| Formula | Case | Functional | Remark | Result |
|---|---|---|---|---|
| sapphire (alumina) | vacancy–carbon complex (Vac_O–C_Al), charge 0, spin 1/2, about C1 symmetry, nucleus: O with 3 Al at 1.76 to 1.84 Å, 2.75 Å from the atom with the most spin | PBEsol on HSE06 geometries | this charge is never the stable one | isotropic ¹⁷O hyperfine constant A_iso -9.64 MHz; b(¹⁷O) in A∥ = a + 2b -3.67 MHz; e²qQ/h for ¹⁷O 3.48 MHz; ∫(ρ↑ − ρ↓) dV over the atom's Voronoi cell 0.025 electrons |
| CuAu-I ordered InGaAs₂ | vacancy–antimony complex (Vac_As–Sb_As), ordered alloy, lowest-energy configuration along the migration path | r2SCAN | a rival form or path lies close; not checked against measurements | P_min (q = +1, E_F at VBM), lowest principal value of the elastic dipole tensor P_ij (P > 0 for expansion) -6.0 eV; elastic dipole P_mid (intermediate eigenvalue, positive for outward expansion of the crystal), charge +1, E_F = VBM 1.2 eV; highest elastic dipole principal value for the defect with charge +1, Fermi level at the top of the valence band (expansion positive) 8.8 eV |